When tetragonal CaHfN2 (No. 141) (keeping the CaTiN2 lattice) is calculated with DFT-HSE06, the calculated Eg is 0.60 eV.
When orthorhombic Au2In3Sb2 (No. 42) (pressure: 2 GPa) is calculated with N12, the density of states N(E) averaged over approximately EF ± 0.2 eV is 0.409 states/eV per atom.
When 2H-strontium nickelate (ε_biax = +2.4% in the (11-20) plane, all other strains zero) is calculated with AM05, the elastic strain energy is 10.57 meV/atom and the average in-plane stress (tensile positive) is 5.644 GPa.
Experiment gives MoB (I41/amd) a band gap of 0 eV (α, metallic, no gap). We ran mBEEF on tetragonal MoB (molybdenum monoboride) (No. 141) and found that its calculated Eg is 0.00 eV.